Computed values

Sc8C3NS3 (space group R-3m), point defect C_{S}×, 30-atom host supercell
functional: DFT-PBEsol
remark: doubtful: the average over energy may be far from the value at the Fermi level itself, and can even change the other way
electronic density of states near the Fermi level (within about 0.4 eV): 0.297 states/eV per atom